First-principles data

When a Ga atom (bonded to 5 O; 2.19 Å from the defect) at an O vacancy holding one H (charge -1; as H on metal; the missing O was bonded to 3 Ga; nearest metals Ga at 1.7 Å, Ga at 1.8 Å, Ga at 2.2 Å, In at 3.2 Å and Ga at 3.4 Å) in amorphous indium gallium oxide with an atomic In:Ga ratio of 1:5 is calculated with r2SCAN (remark: not checked against measurements; a learned potential made the glass; metals trap two of the electrons, and in HSE06 such forms are almost never as stable as charge +1; without the cell's charged background, about 0.2 eV higher per unit of positive charge; with the core hole its sign may differ), the Ga 1s XPS binding energy shift (initial-state approximation) referenced to the mean of all Ga sites in the defect-free film is -0.18 eV and the initial-state gallium 1s core-electron binding energy minus that of the same atom without the defect is -0.35 eV.